Calculations on H2 adsorbed on a full inhibitor layer of butyltrihydroxysilane (bound by Si(nBu)(OH)3 → SiC4H11O3* + H*; 2.8 per nm²) on SiOCH model surface of methylated a-SiO2 (2.8 Si-CH3/nm², 1.4 OH/nm²) (1.45 nm² supercell) with HSE06-D3(BJ)//r2SCAN+rVV10 (remark: r2SCAN+rVV10 missed its lab check on layers' densities and losses; one patch of a glass that a learned potential made; the slab may have a lower form) yield a molecular adsorption energy (negative if bound) of -0.11 eV.
Calculations on tricarbonyl(trimethylenemethane)ruthenium adsorbed on a full inhibitor layer of aniline (bound by aniline + OH* → C6H6N* + H2O; 3.6 per nm²) on wurtzite CoO(0001) with 5.7 bridging OH per nm² (a model of cobalt's native oxide) (1.40 nm² cell) with transition-state theory on HSE06-D3(BJ)//r2SCAN+rVV10 (remark: not checked against measurements; with estimated vibrations) yield a Arrhenius activation energy of molecular desorption (250 °C) of 0.57 eV, a log10 of the rate constant of molecular desorption in s⁻¹ (150 °C) of 10.7, a log10 of the rate constant of molecular desorption in s⁻¹ (250 °C) of 12.1 and a log10 of the rate constant of molecular desorption in s⁻¹ (350 °C) of 12.9.